Simulation summary

formula; symmetry; system; method; density of states within about 0.2 eV of the Fermi level [states/eV per atom]
TiNbAlN; #187; (11-20) facet, 4.5-Å-thick slab; HSE06; 0.427